orthorhombic TaNb2N3 [Immm]; DFT-PBEsol; calculated band-gap energy 0.00 eV
monoclinic thionyl fluoride (SOF2) [P2_1/c], at a pressure of 1 GPa; DD-PBE0; calculated band-gap energy 9.39 eV